{"formula": "YTiP", "sg": "P4/nmm", "case": "(001) surface", "xc": "r2SCAN+rVV10", "work function [eV]": 2.87}